DFT results

1. orthorhombic hafnium(IV) oxide (HfO2) in Pca21, #29, Sc_{Hf}–V_{O} center, charge +2, spin 1/2, on the O site with 3 Hf at a mean 2.10 Å, about C1 symmetry, nucleus: Hf with 7 O at 2.03 to 2.24 Å, 2.24 Å from the atom with the most spin: hybrid DFT (HSE06) (remark: the electron may be partly the host's own) atomic spin population (Voronoi partitioning) -0.013 electrons, l = 1 component of the spin population in the atom's PAW sphere -0.001 electrons, d contribution to the site's PAW-sphere spin magnetisation -0.012 electrons
2. 4H-carborundum, Ga_{Si}–Mg_{Si} center, 4H polytype, charge -1, spin 1, on the hexagonal site of Si and the quasi-cubic site of Si, about C1 symmetry, nucleus: Si with 4 C at 1.85 to 1.89 Å, 5.02 Å from the atom with the most spin: r2SCAN on HSE06 geometries (remark: the ground state is unsure) atomic spin population (Voronoi partitioning) 0.000 electrons